Simulation summary

| Compound | Space group | Method | net magnetic moment μ [μB per atom] |
|---|---|---|---|
| YAu3O6 | R-3m | r2SCAN | 0.0 |